1. nickel monosilicide (NiSi) (Pmmn): linear response in PBEsol dimensionless e-ph coupling constant 0.21